Calculated properties

According to HSE06-D3//r2SCAN+rVV10, β-phase Si3N4(0001) with 6.0 NH2 and 6.0 NH per square nanometre and HCl adsorbed on it (coverage 0.67 per nm², intact) (remark: not checked against measurements; at best metastable, as a reacted form is lower in r2SCAN+rVV10) has a ΔE_ads (negative means binding) of -0.16 eV.
At the optB88-vdW//rev-vdW-DF2 level, COH(a) → OH(a) + C(a), NiAl(110), Al/Ni termination (remark: not checked against measurements) shows a reaction energy relative to isolated adsorbed species, without coadsorbate interactions of -1.01 eV.
According to HSE06 on r2SCAN geometries, an O atom (bonded to 1 Ga and 2 Zn; 3.45 Å from the defect) at an O vacancy holding two H (charge +2; as one H on metal and a hydroxyl; the missing O was bonded to 2 In and 1 Ga; nearest metals Ga at 1.7 Å, In at 2.0 Å, In at 2.3 Å, In at 3.6 Å and Zn at 4.6 Å) in low-density amorphous structure of InGaZnO4 at 4.75 grams per cubic centimetre (remark: such values missed their lab check; a learned potential made the glass) has a ¹⁷O quadrupolar coupling constant C_Q of 5.65 MHz.
According to ωB97M-V/C-PCM//B3LYP-D4, the oxidation of the Si–Ge bond in SiGe (modeled by the cluster Si(GeH3)(OH)2-GeH3) by H2O2 combined with HCl in aqueous solution (3 further explicit waters, etchant at 1 mol/L, its parts already together, multistep oxidation) (remark: this method missed its lab check; ωB97M-V's barriers for Ge and SiGe are far above those from measured etch rates) has a largest free energy barrier at 25 °C measured from the reactants or any preceding minimum of 95.1 kJ/mol and a log10 of the pseudo-first-order Eyring rate constant per bond in s⁻¹ at 25 °C and 1 mol/L preassociated etchant of -3.9.
According to r2SCAN on HSE06 geometries, C on Si's site next to interstitial F in diamond cubic Si [Fd-3m] (charge 0, spin 1/2, about Cs symmetry, nucleus: F with 2 Si at 1.75 to 1.83 Å, part of the defect, 1.83 Å from the atom with the most spin) (remark: this charge is never the stable one; probably depends on the cell's size; rough, as it's sensitive to the k-mesh; in a test radical the isotropic part was over 25% off the all-electron value) has an a_iso(¹⁹F) of 169 MHz and an anisotropic ¹⁹F hyperfine constant b (A∥ = a + 2b) of 6.70 MHz.
According to ωB97M-V/C-PCM//B3LYP-D4, the aqueous cleavage of the Si-Si bond of Si(SiH3)F2-SiH3 (a cluster model of silicon) by HF with acetic acid (3 further explicit waters, etchant at 1 mol/L, its parts already together, an alternative to the lowest path found, associative path) (remark: this method missed its lab check) has a largest free energy barrier at 25 °C measured from the reactants or any preceding minimum of 94.2 kJ/mol.
At the B2GP-PLYP-D3(BJ)//ωB97X-D3(BJ) level, gaseous V(SH)3 (name: tris(sulfanyl)vanadium) (remark: not checked against measurements; spin-contaminated) shows an adiabatic ionization energy of 8.07 eV.
At the r2SCAN+rVV10 level, α-quartz SiO2(0001) with 9.7 geminal silanols per nm², after adsorbing 5.6 HCl per nm² (1.44 nm² cell) (remark: from a provisional projection) shows a mean H-O ICOHP for added H bonded to 1 O of -7.79 eV and an average covalent bond order ICOBI between H and O for newly added H bonded to 1 O of 0.63.
At the optB88-vdW//rev-vdW-DF2 level, the splitting of an AlH adsorbate into aluminum and hydrogen adatoms on the RuAl(100) face terminated by its aluminum layer (remark: the same calculation in rev-vdW-DF2 missed its lab check) shows an activation energy from the adsorbed reactant of 0.61 eV.
According to ωB97X-D3(BJ), the transition state of the gas-phase ligand exchange Cu(iPr-amd) + SiH3N(CH3)2 → Cu(N(CH3)2) + SiH3N(C(CH3)(NCH(CH3)2))(CH(CH3)2) (singlet path, step 1 of 2; iPr-amd: N,N'-diisopropylacetamidinate) has a magnitude of the imaginary vibrational frequency of 194 cm-1, a Cu–Si distance for the extra bond between the two reactants of 2.48 Å, a Cu-Si Mayer bond order (extra bond between the reactants) of 0.14 and a Hirshfeld fragment charge (first reactant) of 0.12 e.
According to r2SCAN+rVV10, monoclinic (P21/c) ZrO2 with Si on 6.25% of the cation sites (clamped to the polar phase's (111) plane at 0% biaxial strain, in its own lowest orientation, one quasi-random Zr30Si2O64 cell) (remark: the monoclinic phase is strongly distorted) has a volume per cation of 35.58 Å3 and an average in-plane stress (positive = tensile, negative = compressive) of 3.6 GPa.
At the rev-vdW-DF2 level, a 3-layer stack of GaSe in AbbA CaaC AbbA stacking (sites lettered from the bottom, anions in capitals) (remark: not checked against measurements) shows a difference in mean electrostatic potential at the atomic sites (layer 2 minus layer 1, counted from the bottom) of 35.9 mV and a difference in mean electrostatic potential at the atomic sites (layer 3 minus layer 2, counted from the bottom) of -35.9 mV.
At the B2GP-PLYP-D3(BJ)//ωB97X-D3(BJ) level, the gas-phase dissociative ionization e⁻ + SnMe3(NHMe) → SnMe3⁺ + NHMe + 2 e⁻ (remark: not checked against measurements) shows a thermochemical threshold at 0 K of 9.26 eV.
At the PBEsol on r2SCAN+rVV10 geometries level, a SrRuO3/t-PbTiO3 (P4mm)/SrRuO3 (001) junction with RuO2-terminated electrodes at zero bias (short circuit) (17 cation planes thick, ending in PbO, cubic perovskite SrRuO3 strained to fit the film, abrupt single-domain model, with Sr in place of all the outermost cations at its top interface) (remark: not checked against measurements) shows a net energy change on reversing the polarization from down to up of -0.09 J m-2.
At the CCSD(T)//ωB97X-D3(BJ) level, the process e⁻ + Si(NCO)2 → Si(NCO)⁻ + NCO (DEA, gas phase) (remark: not checked against measurements) shows a thermochemical threshold at 0 K of 3.46 eV.
At the HSE06 on r2SCAN+rVV10 geometries level, a free-standing (101) film of 3 cation layers cut from tetragonal (P42/nmc) HfO2 (indexed on a 3.6 × 3.6 × 5.2 Å cell, in-plane lattice relaxed, with areas as cut, bare) (remark: not checked against measurements; the film left that phase as it relaxed, and what it became depends on the search; the k-mesh can miss a band edge) shows an ionization energy averaged over both surfaces of 8.34 eV, a mean of the top- and bottom-surface EAs of 2.42 eV and a computed E_gap (counting any surface states) of 5.92 eV.